NiRhF<sub>6</sub> (space group R-3, No. 148) by DFT (r2SCAN) (remark: without LO-TO splitting) => highest phonon wavenumber at q = 0 (without LO–TO splitting) 567 cm^-1
CdMg<sub>2</sub>SeTe<sub>2</sub> (space group I-4m2, No. 119) by DFT (r2SCAN) (remark: without LO-TO splitting) => highest phonon wavenumber at q = 0 (without LO–TO splitting) 282 cm^-1